1. gas-phase ion-pair formation e⁻ + V(NMe2)2 → V(NMe2)⁺ + NMe2⁻ + e⁻: r2SCAN-D4//ωB97X-D3(BJ) (remark: not checked against measurements) thermodynamic threshold energy at 0 K 8.90 eV
2. a-SiO2 (4.1 OH/nm²), reaction O-[C3H9Si]* + AlMe2(OiPr) → O-AlMe(OiPr)* + [C3H9Si]Me (AlMe2(OiPr) = isopropoxodimethylaluminium) at a full inhibitor layer of (dimethylamino)trimethylsilane (bound by SiMe3(NMe2) + H* → SiC3H9* + C2H7N; 2.8 per nm²), less one molecule per cell,, at a gas pressure of 10 Pa, in a 1.45 nm² simulation cell: transition-state theory on r2SCAN+rVV10 (remark: not checked against measurements; one patch of a glass that a learned potential made; the slab has a lower form; with estimated vibrations) log10 of the site-normalised net rate (s⁻¹) at 150 °C, parallel reactions not considered -9.4, log10 of the site-normalised net rate (s⁻¹) at 250 °C, parallel reactions not considered -8.2, log10 of the site-normalised net rate (s⁻¹) at 350 °C, parallel reactions not considered -7.3
3. reaction cyclo[CCCHCHCHCH]* → CHCHCHCCCH* on Si-terminated hexagonal MoSi2(10-11): rev-vdW-DF2 (remark: not checked against measurements) ΔEr (each adsorbed species calculated separately) 0.73 eV
4. H migration (inward) at C54 TiSi2(111) (Si termination), axes a < b < c, the most weakly bound atom of an adsorbed layer of 10.3 H atoms/nm² (7 per cell), with the others left on the surface, from its most stable site on the surface to that up to 2.15 Å deep: BEEF-vdW on rescaled rev-vdW-DF2 geometries (remark: not checked against measurements; the clean surface is partly reconstructed; the shallow and deep sites lie at nearly one depth; the layer reconstructs the surface, and other reconstructions may be lower) overall energy barrier without zero-point correction 1.13 eV
5. polar o-Hf0.5Zr0.5O2 with 6.25% of the cations replaced by La and 1.56% of the O sites left vacant as compensation, ε = -1% (biaxial), (111) film, Hf15Zr15La2O63 SQS supercell, uniform P reversal along the tetragonal-mediated path: LDA (remark: not checked against measurements; the tetragonal structure is distorted) switching barrier Eb 58.0 meV per formula unit, reaction energy of polarization switching, E_final − E_initial, without dopant rearrangement 44.5 meV per formula unit, c-axis spontaneous polarization, half the polarization change on switching 50.2 μC cm⁻²
6. a-Ta2O5 (4.7 OH/nm²), reaction Mo(PhEt)2 → Mo(PhEt)* + PhEt (Mo(PhEt)2 = bis(ethylbenzene)molybdenum), lateral cell area: 1.27 nm²: rev-vdW-DF2//r2SCAN+rVV10 (remark: r2SCAN+rVV10 missed its lab check on barriers; a lower path may exist; crowded by its periodic images; from a constrained structure, not a true saddle; one patch of a glass that a learned potential made; the slab has a lower form) activation barrier from the adsorbed state 2.40 eV
7. bare Mo(110) slab, surface Mo atom (bonded to 10 Mo, and to Cl of the adsorbate; level with the adsorbate-free surface's top heavy atom; one of 2 alike) beside reacted MoO2Cl2 (split into ClMo (on Mo), 2 × O (on Mo) and Cl (on Mo)), areal coverage of 0.89 per square nanometer: r2SCAN on r2SCAN+rVV10 geometries (remark: other products may be lower) ground-state QTAIM charge of Mo 0.10 e, final-state Bader charge of Mo, including the core-hole charge -0.33 e, spread of initial-state Mo 3d5/2 binding-energy shifts over like sites (maximum minus minimum) 0.07 eV
8. the reaction CCCC* → 2 C2* on Ru(0001): harmonic transition-state theory on optB88-vdW//rev-vdW-DF2 (remark: the same calculation in rev-vdW-DF2 missed its lab check on barriers; the barrier may be too low, as DFT didn't follow the whole path) log10 k_fwd (s⁻¹) at 200 °C -0.7, log10 k_fwd (s⁻¹) at 300 °C 1.6, log10 k_fwd (s⁻¹) at 400 °C 3.3, log₁₀(k_−1/s⁻¹), reverse step, per site with θ = 1 for each reacting adsorbate, T = 300 °C 0.4
9. amorphous GaZnO_x (Ga/Zn = 2/1), O atom (bonded to 1 Ga and 3 Zn; 2.83 Å from the defect) at an O vacancy holding one H (charge -1; as H on metal; the missing O was bonded to 2 Ga and 1 Zn; nearest metals Ga at 1.4 Å, Zn at 1.5 Å, Ga at 2.1 Å, Zn at 3.1 Å and Ga at 3.3 Å): r²SCAN (remark: not checked against measurements; a learned potential made the glass; metals trap two of the electrons, and in HSE06 such forms are almost never as stable as charge +1; without the cell's charged background, about 0.2 eV higher per unit of positive charge; with the core hole its sign may differ) initial-state contribution to the O 1s binding energy shift from the average over O atoms in the defect-free film -0.39 eV, change in the atom's initial-state O 1s binding energy on introducing the defect -0.18 eV
10. amorphous InGaZnO4 of low density (5.53 g/cm³), O atom (bonded to 1 In and 2 Zn; 3.63 Å from the defect) at interstitial H (charge +1; as a hydroxyl; nearest metals In at 2.6 Å, Zn at 2.7 Å, In at 2.8 Å, Ga at 3.0 Å and In at 3.1 Å): r²SCAN (remark: not checked against measurements; a learned potential made the glass; without the cell's charged background, about 0.2 eV higher per unit of positive charge; with the core hole its sign may differ) initial-state contribution to the O 1s binding energy shift from the average over O atoms in the defect-free film -0.63 eV, change in the atom's initial-state O 1s binding energy on introducing the defect 0.07 eV
11. 3C-CSi, substitutional aluminum on the carbon site (Al_C), relaxation time approximation at 300 K, 1 × 10²⁰ defects per cm³ in the +3 charge state, 2 unpaired spins each, aluminum displaced to an interstitial-like position next to its vacated site, excluding scattering by free carriers: PBEsol (partly with r2SCAN force constants) + T-matrix and Boltzmann transport (remark: the same calculation in r2SCAN missed its lab check on dopants that give free carriers; the defect's scattering is probably a little low; leaves out scattering by the defect's spin or reorientation; may not be converged in the phonon mesh; from a small supercell, whose images affect the defect strongly) ν at 50% cumulative κL 1.8 THz, phonon MFP at 50% thermal conductivity accumulation 2300 nm
12. bare NiAl(110), O atom (bonded to C, and to Al of the surface; one of 2 alike) of intact adsorbed Mo(CO)6, coverage 1.08 per nm²: r2SCAN+rVV10 (remark: at best metastable, as a reacted form is lower) d_O-C 1.24 Å, interatomic distance of the O-Al bond (adsorbate to substrate) 1.98 Å, vertical offset Δz from the highest non-H atom of the pre-adsorption surface 2.0 Å
13. a-HfO2 (6.7 OH/nm²), tricarbonyl(1,3-cyclohexadiene)ruthenium adsorbed, lateral cell area: 1.19 nm²: r2SCAN+rVV10 (remark: not checked against measurements; one patch of a glass that a learned potential made) molecular adsorption energy (negative if bound) -1.05 eV
14. bare β-Ga2O3(010), O atom (in C5H7O2; bonded to C, and to Ga of the surface; one of 2 alike) of reacted acetylacetone (enol) (split into C5H7O2 (on Ga) and H (on O)), coverage 0.73 per nm²: PBEsol ΔSCF on r2SCAN+rVV10 geometries (remark: its lab check passed, but had no case like this; the surface is metastable, as it has a lower form; other products may be lower) O 1s XPS peak position on a binding-energy scale zeroed at the adsorbate-free surface's vacuum level and calibrated with one measured line 538.33 eV, O 1s core-level shift with respect to the substrate line 1.90 eV
15. C-doped t-Hf0.5Zr0.5O2 (P42/nmc, 6.25% C on cation sites), zero pressure, one Hf15Zr15C2O64 SQS: r²SCAN (remark: the same calculation in r2SCAN+rVV10 missed its lab check; the tetragonal cell is distorted, and is tetragonal only on average) average clamped static dielectric constant 28.6, minimum principal value of the static relative permittivity tensor at fixed strain 22.5, intermediate principal component of the static permittivity tensor (clamped) 29.9, largest principal static dielectric constant at fixed strain 33.3
16. magnesium- and tantalum-codoped wurtzite AlN, with 25% and 12.5% of cation sites occupied, respectively, (0001) thin film, -1% epitaxial strain, one Al30Mg12Ta6N48 SQS supercell, lowest unconstrained path found for ferroelectric switching of 48 f.u.: r2SCAN+rVV10 average volume per cation in the transition-state structure 22.76 Å3, transition-state c/a ratio 1.626, calculated band gap (at the transition state) 2.1 eV